DFT results

crystal & symmetry & system & theory & remark & effective mass of electrons [m_e] & experiment \\
\hline
orthorhombic Na₂Zn₃Cd₅P₂As₄ & Fmm2, orthorhombic & - & r2SCAN meta-GGA & - & 0.07 & - \\
K3In2Br5 & I4/mmm & -3.6% biaxial strain in the (100) plane, other dimensions held & r2SCAN meta-GGA & - & 0.33 & - \\
tetragonal copper aluminum disulfide & P4₂/m, tetragonal & lattice fixed to that of CuAlSe₂ & HSE06 hybrid DFT & doubtful: a control may not isolate what it is meant to, or may not be quite as described & 0.75 & unstrained CuAlS2 (I-42d): electron mass = 0.12 m_e (single crystal, exciton reflectivity analysis) \\
NaBa2O6At & Fm-3m & - & r2SCAN meta-GGA & - & 0.48 & - \\